Cr₃Ni₁₂Al in #123; r²SCAN; elastic constant (C11): 267 GPa; elastic constant (C12): 158 GPa; elastic constant (C13): 160 GPa; elastic constant (C33): 266 GPa; elastic constant (C44): 146 GPa; elastic constant (C66): 147 GPa
Ba₂Cu₂AlF₁₁ in #145; r²SCAN; elastic constant (C11): 104 GPa; elastic constant (C12): 47.6 GPa; elastic constant (C13): 46.9 GPa; elastic constant (C33): 77.4 GPa; elastic constant (C44): 27.1 GPa; elastic constant (C14): -2.2 GPa
ErWC₂ in #62; r²SCAN; elastic constant (C11): 409 GPa; elastic constant (C12): 135 GPa; elastic constant (C13): 149 GPa; elastic constant (C22): 335 GPa; elastic constant (C23): 152 GPa; elastic constant (C33): 408 GPa
Ba₂Sc₂(B₂O₅)(BO₃)₂ in #15; r²SCAN; elastic constant (C11): 212 GPa; elastic constant (C12): 73.3 GPa; elastic constant (C13): 72.4 GPa; elastic constant (C22): 195 GPa; elastic constant (C23): 49.4 GPa; elastic constant (C33): 143 GPa
C₁₀H₁₂F₆FeN₄O₆S₂ in #2; r2SCAN+rVV10; elastic constant (C45): -0.7 GPa; elastic constant (C46): -2.3 GPa; elastic constant (C56): 1.3 GPa
La₂SnO₂ in #139; r²SCAN; elastic constant (C11): 114 GPa; elastic constant (C12): 37.7 GPa; elastic constant (C13): 34.1 GPa; elastic constant (C33): 80.6 GPa; elastic constant (C44): 23.5 GPa; elastic constant (C66): 51.0 GPa
LiC5H3O4N2·H2O in P1; r2SCAN+rVV10; elastic constant (C11): 59.0 GPa; elastic constant (C12): 36.1 GPa; elastic constant (C13): 23.0 GPa; elastic constant (C22): 40.5 GPa; elastic constant (C23): 24.3 GPa; elastic constant (C33): 71.8 GPa
Nb11Mo in Cmmm; r²SCAN; elastic constant (C11): 209 GPa; elastic constant (C12): 188 GPa; elastic constant (C13): 145 GPa; elastic constant (C22): 211 GPa; elastic constant (C23): 142 GPa; elastic constant (C33): 258 GPa
Fe₃Ir in #123; r²SCAN; elastic constant (C11): 370 GPa; elastic constant (C12): 115 GPa; elastic constant (C13): 164 GPa; elastic constant (C33): 338 GPa; elastic constant (C44): 138 GPa; elastic constant (C66): 60.6 GPa
DyWC2 in Pnma; r²SCAN; elastic constant (C44): 127 GPa; elastic constant (C55): 143 GPa; elastic constant (C66): 132 GPa
La₆Ge₃SeS₂ in #12; r2SCAN+rVV10; elastic constant (C11): 142 GPa; elastic constant (C12): 26.5 GPa; elastic constant (C13): 24.0 GPa; elastic constant (C22): 111 GPa; elastic constant (C23): 61.2 GPa; elastic constant (C33): 110 GPa
Sc3Se in Pnma; r²SCAN; elastic constant (C44): 40.7 GPa; elastic constant (C55): 52.8 GPa; elastic constant (C66): 66.4 GPa
InTi₅Se₂S₆ in #12; r²SCAN; elastic constant (C11): 117 GPa; elastic constant (C12): 22.1 GPa; elastic constant (C13): 42.1 GPa; elastic constant (C22): 137 GPa; elastic constant (C23): 41.2 GPa; elastic constant (C33): 110 GPa
KF·4H2O in P21/c; r2SCAN+rVV10; elastic constant (C46): -0.4 GPa
NiPdTe₆ in #148; r2SCAN+rVV10; elastic constant (C15): 2.2 GPa
MnCoB₂ in #31; r²SCAN; elastic constant (C44): 163 GPa; elastic constant (C55): 209 GPa; elastic constant (C66): 199 GPa